Computed values

LaFe2Sn [P63/mmc], on the lattice of LaFe2Ge by GGA-PBEsol -> calculated E_g 0.00 eV
Nb3Mn5Co3Al [P3m1, No. 156] by HSE -> calculated E_g 0.00 eV
CdZn3GeO6 [R3m, No. 160], cell parameters taken from CdZn3SnO6 by evGW0@r2SCAN -> calculated E_g 1.01 eV
CsRbSb2O5 [P1, No. 1], cell parameters taken from CsRbBi2O5 by DD-r2SCANH -> calculated E_g 5.49 eV
MoVPt2Se8 [P2] by PBEsol+DMFT -> calculated E_g 0.00 eV
TaWCo4Al2 [P4/mmm, No. 123] by HSE -> calculated E_g 0.00 eV
barium zinc oxide [P3121, No. 152], -1% strain applied along the [0001] axis by HSE -> calculated E_g 4.01 eV
PbHg3Te4 [Amm2, No. 38], ordered Imm2 structure by rMS-RPBEl (remark: doubtful: a label or description may not fit the structure that was computed) -> calculated E_g 0.00 eV
ordered In0.6Ga0.4P0.2As0.8 [Cm, No. 8] by SCAN+rVV10 -> calculated E_g 0.33 eV
Fe2PtAl3 [P4/mmm, No. 123] by r²SCAN -> calculated E_g 0.00 eV
KYHfTiO6 [F-43m, No. 216], pressurized to 2 GPa by PBE0 -> calculated E_g 4.54 eV
PS3F [Pc], +3.6% biaxial strain in the (100) plane, other dimensions held by r²SCAN -> calculated E_g 2.59 eV
Ba3ZrTi2O9 [Amm2, No. 38], +0.5% equibiaxial strain in (001) by GW (G0W0@r2SCAN) -> calculated E_g 3.58 eV
C12H12N2O2 [P-1, No. 2], pressurized to 3 GPa by rVV10 -> calculated E_g 0.21 eV
L12 TiPt3 [Pm-3m] by rSCAN -> calculated E_g 0.00 eV
NaNCO [Cmcm, No. 63] by MS0 -> calculated E_g 5.20 eV
Cd3Zn3SSe5 [Cm] by HSE -> calculated E_g 1.96 eV
FeCo7 [Fm-3m], +2% biaxial strain in the (001) plane by LAK -> calculated E_g 0.00 eV
NaBaHgSb [F-43m, No. 216] by r²SCAN -> calculated E_g 1.13 eV
SbN9 [R-3, No. 148] by HSE12s -> calculated E_g 3.90 eV
NiAs-type baria, -2% equibiaxial strain in (10-10) by LDA -> calculated E_g 2.23 eV; vs experimental value: unstrained BaO (phase not stated): band gap = 3.98 eV (2 K, direct, at X)
Hf5Sb4 [I4/m, No. 87], cell parameters taken from Hf5Bi4 by GGA-PBEsol -> calculated E_g 0.00 eV
elemental selenium [C2/c, No. 15] by rev-vdW-DF2 -> calculated E_g 0.66 eV; vs experimental value: Se (hexagonal tellurium structure): band gap = 1.8 eV (298 K)
Ag2HgSnTe4 [Fmm2, No. 42] by HSE -> calculated E_g 0.25 eV